TPSS predicts that orthorhombic FePtNi6 (#25) (remark: doubtful: it includes the strain energy of another functional's geometry) has a formation energy from the elements of -0.04 eV/atom.
DFT (PBEsol) gives monoclinic MnNiB2P2 (#6) (-2.4% isotropic strain within the (010) plane) a lattice parameter along the a axis of 4.382 angstrom, a b of 3.081 angstrom, a lattice parameter c of 4.851 angstrom, a crystallographic density D_x of 5.287 g/cm^3, an avg. NN distance r_NN of 1.991 angstrom and a smallest first-neighbour distance of phosphorus of 1.925 angstrom.
PET-OMat-S (machine-learned potential) gives trigonal Ga2AlN3 (#156) a lowest optical phonon frequency at Γ (imaginary shown as negative) of 124.6 cm-1.
PBE+D3(BJ) predicts that hexagonal InBNP (#187) (remark: doubtful) has a G_VRH of 17.76 GPa, a Young's modulus (Voigt–Reuss–Hill average) of 48.92 GPa, a C11 of 265.2 GPa, a C12 of 226.0 GPa, a C13 of -0.21 GPa and a C33 of 23.30 GPa.
r2SCAN+rVV10 predicts that WMo3Te8 (Pmm2) (-1% biaxial strain in the (010) plane) has a mean atomic volume of 25.4 A^3/atom.
DFT (PBE) gives BaSrRu2O6 (Imm2) (-1.6% biaxial strain in the (001) plane) a longest center-to-vertex distance in the Sr coordination polyhedron of 3.229 angstrom and a perpendicular strain ε_⊥ along the (001) normal of 1.368 %.
HSE06@PBE predicts that monoclinic GaIn2BP4 (#6) has a calculated lowest direct bandgap of 0.816 eV.
rigid-ion Morse (force field) predicts that tetragonal SrSc2TiO6 (#123) (remark: without LO-TO splitting) has a highest optical phonon frequency at Γ of 925 cm-1.